Simulation summary

| Formula | Case | Method | Remark | Result |
|---|---|---|---|---|
| a free-standing (001) film of 8 cation layers cut from monoclinic (P21/c) Hf0.5Zr0.5O2 | Hf and Zr in alternate planes, with 2 × (O replaced by 2 F) on each face per 27 Å² cell | r2SCAN+rVV10 | not checked against measurements | change from the bulk in the spacing between cation layers 7 and 8 (counted from the face with the higher vacuum level) 1.0 % |
| m-HfO₂ (1̄01) slab in vacuum (P21/c, 8 cation layers) | each surface carrying 3 added H₂O per 35 Å² | r2SCAN+rVV10 | not checked against measurements; sensitive to the arrangement of H | change from the bulk in the spacing between cation layers 7 and 8 (counted from the face with the higher vacuum level) 3.5 % |
| free-standing ZrO₂ slab (parent phase: tetragonal P42/nmc, orientation: (112), cation layers: 16) | indexed with a = 3.6 Å, b = 3.6 Å, c = 5.2 Å, no adsorbates | r2SCAN+rVV10 | this method missed its lab check | change from the bulk in the spacing between cation layers 7 and 8 (counted from the surface, mean of both faces) 0.3 %; change from the bulk in the spacing between cation layers 8 and 9 (counted from the surface, mean of both faces) 0.0 % |